Compound, Space group, Case, Method, Remark, Result
Mo3Ni, Pm-3n, -, HISS, -, density of electronic states g(E) within roughly 0.2 eV on either side of the Fermi level 0.710 states/eV per atom; GH 117.6 GPa; E_VRH 310.9 GPa; C11 552.0 GPa; C12 161.0 GPa; C44 82.57 GPa
Zr-Ni-Al compound ZrNi6Al, P4/mmm, -1.5% (110) biaxial strain, r2SCAN-L, -, density of electronic states g(E) within roughly 0.2 eV on either side of the Fermi level 0.702 states/eV per atom
Ti-Ag compound TiAg2, I4/mmm, -, OFR2, -, density of electronic states g(E) within roughly 0.2 eV on either side of the Fermi level 0.477 states/eV per atom; avg. Fermi velocity vF 3.493 10⁵ m/s; spin polarization near EF 35.35 %; maximum atom-resolved spin moment 0.512 μB
hafnium tin telluride HfSn2Te6, P-3m1, -, vdW-DF-cx, -, density of electronic states g(E) within roughly 0.2 eV on either side of the Fermi level 0.360 states/eV per atom
nickel tin antimonide Ni2SnSb, P-6m2, -1.2% (0001) biaxial strain, DFT (PBEsol), -, density of electronic states g(E) within roughly 0.2 eV on either side of the Fermi level 0.482 states/eV per atom; avg. Fermi velocity vF 6.588 10⁵ m/s; intraband plasma frequency ωp (isotropic average) 6.207 eV; ωp (basal plane) 6.744 eV; Drude plasma frequency for light polarized along c 4.960 eV; ρ × λ (directional average) 9.369 10⁻¹⁶ Ω m²
Y-Ti-Ru compound YTiRu2, P4/mmm, -, r2SCAN+D3(BJ), -, density of electronic states g(E) within roughly 0.2 eV on either side of the Fermi level 0.414 states/eV per atom; avg. Fermi velocity vF 6.692 10⁵ m/s; intraband plasma frequency ωp (isotropic average) 5.765 eV; ωp (basal plane) 5.873 eV; Drude plasma frequency for light polarized along c 5.544 eV; ρ × λ (directional average) 11.21 10⁻¹⁶ Ω m²
φ-AgIn2, I4/mcm, at 2 GPa, DFT-LDA, -, density of electronic states g(E) within roughly 0.2 eV on either side of the Fermi level 0.394 states/eV per atom
SnFe3Ge2, P6/mmm, -, HSE06 hybrid DFT, -, density of electronic states g(E) within roughly 0.2 eV on either side of the Fermi level 0.294 states/eV per atom; spin polarization near EF -3.28 %; maximum atom-resolved spin moment 2.905 μB
La-Sc-Ga compound LaScGa2, P4/mmm, -, DFT-LDA, -, density of electronic states g(E) within roughly 0.2 eV on either side of the Fermi level 0.637 states/eV per atom; avg. Fermi velocity vF 3.580 10⁵ m/s
Nb3CN2, Cm, -, SOGGA11, -, density of electronic states g(E) within roughly 0.2 eV on either side of the Fermi level 0.421 states/eV per atom
Mo-Pt-Au compound MoPt2Au2, P-3m1, -, SCAN, -, density of electronic states g(E) within roughly 0.2 eV on either side of the Fermi level 0.798 states/eV per atom
Rh-Pd-Zn compound Rh2PdZn3, P4/mmm, -, optB86b-vdW, -, density of electronic states g(E) within roughly 0.2 eV on either side of the Fermi level 0.420 states/eV per atom
PtPb4S4Se, R-3m, -, DFT (PBEsol), doubtful, density of electronic states g(E) within roughly 0.2 eV on either side of the Fermi level 0.336 states/eV per atom
scandium gold silicide ScAu2Si2, I4/mmm, -, r2SCAN meta-GGA, -, density of electronic states g(E) within roughly 0.2 eV on either side of the Fermi level 0.253 states/eV per atom
Ni-Ga-Sn compound NiGaSn, F-43m, -, DFT-LDA, -, density of electronic states g(E) within roughly 0.2 eV on either side of the Fermi level 0.326 states/eV per atom; avg. Fermi velocity vF 9.927 10⁵ m/s; GH 46.67 GPa; E_VRH 123.5 GPa; C11 178.9 GPa; C12 85.73 GPa
zincblende cobalt mononitride, -, -, optB88-vdW, -, density of electronic states g(E) within roughly 0.2 eV on either side of the Fermi level 0.749 states/eV per atom; avg. Fermi velocity vF 4.843 10⁵ m/s